Crystal; Space group; Theory; Result; experimental value
GdCd3; P63/mmc; r²SCAN; worst-axis ρ0λ 19.3 ×10⁻¹⁶ Ω m²; -
Ti2MnAl; P4/mmm; r²SCAN; "ε2 at 0.5 eV excluding the intraband (Drude) term 37; ε2 at 0.75 eV excluding the intraband (Drude) term 28; ε2 at 1 eV excluding the intraband (Drude) term 24; ε2 at 1.25 eV excluding the intraband (Drude) term 21; ε2 at 1.5 eV excluding the intraband (Drude) term 27; ε2 at 2 eV excluding the intraband (Drude) term 30"; -
CsMnInI4; P2_1/m; r2SCAN+U+rVV10; Curie–Weiss temperature -6.9 K; -
CaTi2F10; C2; r²SCAN; "slope of Eg versus pressure -0.1 meV/GPa; calculated band gap volume deformation potential 0.00 eV; calculated volume deformation potential of the minimum direct band gap 0.10 eV; K 18.9 GPa"; -
Ni6ZnGa; P4/mmm; r²SCAN; "PDOS(EF) of nickel 3d orbitals per eV per atom of Ni 0.62; PDOS(EF) of zinc 3d orbitals per eV per atom of Zn 0.024; PDOS(EF) of gallium 4s orbitals per eV per atom of Ga 0.14; PDOS(EF) of gallium 4p orbitals per eV per atom of Ga 0.14"; -
Zr2Cu3Zn; P63/mmc; r²SCAN; magnetization M 0.34 μ_B/atom; -
La2BiO5; C2; r²SCAN; "nearest-neighbour bond length d(Bi–O) 2.12 Å; nearest-neighbour bond length d(La–O) 2.26 Å"; -
TiTaMo6; P4/mmm; r²SCAN; "G-modulus 93.8 GPa; modulus of elasticity in tension 249 GPa; Poisson ratio 0.33; density ρ 10.5 g/cm³; K 244 GPa; universal anisotropy 0.44"; -
CeCu2Si2; I4/mmm; r²SCAN; "spectral reflectance R(λ) at 450 nm 49 %; spectral reflectance R(λ) at 550 nm 51 %; spectral reflectance R(λ) at 633 nm 54 %; spectral reflectance R(λ) at 650 nm 54 %"; -
ScZnGaSn; Pmmm; r²SCAN; "spectral reflectance R(λ) at 450 nm 65 %; spectral reflectance R(λ) at 550 nm 68 %; spectral reflectance R(λ) at 633 nm 66 %; spectral reflectance R(λ) at 650 nm 66 %"; -
La2SbO5F; P21/c; r²SCAN; "slope of Eg versus pressure 49.6 meV/GPa; calculated band gap volume deformation potential -7.17 eV; calculated volume deformation potential of the minimum direct band gap -6.22 eV; K 145 GPa"; -
Ca2GeP2; P2_1/c; r²SCAN; "C11 104 GPa; C12 28.2 GPa; C13 19.5 GPa; C22 87.9 GPa; C23 31.0 GPa; C33 115 GPa"; -
CuInSe2; I-42m; HSE; calculated band gap 2.11 eV; CuInSe2 (chalcopyrite, I-42d): band gap 1.04 eV (300 K)
LaAg3S3; R-3; r²SCAN; "nearest-neighbour bond length d(Ag–S) 2.61 Å; nearest-neighbour bond length d(La–S) 2.89 Å"; -
C10H6Ag2N10O6; C2/c; r2SCAN+rVV10; "mean Bader basin volume V_Bader of Ag 20.0 Å³; mean Bader basin volume V_Bader of C 8.6 Å³; mean Bader basin volume V_Bader of O 15.1 Å³; mean Bader basin volume V_Bader of N 11.6 Å³; mean Bader basin volume V_Bader of H 5.5 Å³"; -
Pd2AuSn; Fm-3m; r²SCAN; formation energy from the elements -0.36 eV per atom; -
BaPt2CuGa4; R-3m; r²SCAN; calculated band gap with SOC 0.00 eV; -
Li2Mg2RhPdZn2; P-4m2; r²SCAN; "bare Drude plasma energy 6.56 eV; lowest of the three principal unscreened plasma energies 6.33 eV; lowest plasmon energy ħω_pl 12.90 eV; negative of the ratio of the real to the imaginary part of the permittivity at 633 nm 1.3; percentage of solar radiation absorbed by an opaque slab 25 %; luminous transmittance of a 10 nm thick film 39 %"; -
Sc3RhO6; R-3; r²SCAN; "mean Bader basin volume V_Bader of Sc 8.6 Å³; mean Bader basin volume V_Bader of Rh 12.2 Å³; mean Bader basin volume V_Bader of O 13.0 Å³"; -
Ba4TiN4; P-1; r2SCAN shifted to the HSE06 gap; "n (λ = 589 nm, E at 36° to c) 2.83; RI at 589 nm (vibration direction 41° from b) 2.92; principal refractive index at 589 nm (45° from a) 3.28"; -
La12GeSi6; Im-3; r²SCAN; "bare Drude plasma energy 1.11 eV; lowest plasmon energy ħω_pl 12.58 eV; negative of the ratio of the real to the imaginary part of the permittivity at 633 nm 0.06; percentage of solar radiation absorbed by an opaque slab 44 %; luminous transmittance of a 10 nm thick film 23 %; average interband contribution to Im(ε) in the 800–2500 nm range 36"; -
CoGe2; I4/mcm; r²SCAN; bulk modulus B 144 GPa; -
AgMo3O6(PO4)2; P2_1/m; r2SCAN+U; "C11 71.5 GPa; C12 21.4 GPa; C13 48.1 GPa; C22 224 GPa; C23 27.7 GPa; C33 155 GPa"; -
SrAg2HfF8; Pmmm; r²SCAN; VB1–VB2 splitting 0.19 eV; -
K3Ce2ErS6; C2/m; r2SCAN+rVV10 shifted to the HSE06 gap; "index of refraction at 589 nm for light polarized perpendicular to the ab-plane 1.99; RI at 589 nm (along a) 2.10; RI at 589 nm (along b) 2.10"; -
Cs8HfMo6O24; C2/m; r²SCAN; average volume per atom 20.5 Å^3/atom; -
CaYb(CN2)Cl2; Cm; r2SCAN shifted to the HSE06 gap+SOC; "n (λ = 589 nm, E at 26° to c) 1.92; RI at 589 nm (along b) 1.95; principal refractive index at 589 nm (18° from a) 2.19"; -
Ca3Cu2Zn7; R-3m; r²SCAN; "copper 3d occupation number per atom 9.8; barycentre of the filled part of the Cu 3d band referenced to the Fermi energy -3.08 eV; zinc 3d occupation number per atom 10; barycentre of the filled part of the Zn 3d band referenced to the Fermi energy -7.40 eV"; -
Mg2NiAg; P4/mmm; r²SCAN; "absorption cross section per particle volume (C_abs/V) for a small sphere immersed in water, 400 to 700 nm 13 μm²/μm³; absorption cross section per particle volume (C_abs/V) for a small sphere immersed in water, 700 to 1350 nm 5.6 μm²/μm³"; -
TlBa2(OH)7; C2/c; r²SCAN; "Pugh's ductility index (B/G) 2.67; longitudinal wave velocity 3.67 km/s; transverse wave speed cT 1.83 km/s; average sound velocity 2.06 km/s; ΘD 268 K; amorphous limit of the lattice thermal conductivity 0.78 W/(m K)"; -
Hf2AuSi2; P4/mbm; r²SCAN; "hafnium 5d occupation number per atom 3.4; barycentre of the filled part of the Hf 5d band referenced to the Fermi energy -3.19 eV; gold 5d occupation number per atom 9.5; barycentre of the filled part of the Au 5d band referenced to the Fermi energy -6.11 eV; silicon 3p occupation number per atom 3.0; barycentre of the filled part of the Si 3p band referenced to the Fermi energy -4.65 eV"; -
RbEuPSe4; P21/m; r2SCAN+rVV10 shifted to the HSE06 gap; "long-wavelength limit of the optical refractive index n∞ 2.35; electronic contribution to the dielectric constant 5.52; refractive index n (λ = 589 nm) 2.14; static electronic birefringence 0.210; optical anisotropy Δn (589 nm) 0.189; E_onset (direct absorption, α = 1/μm) 1.62 eV"; -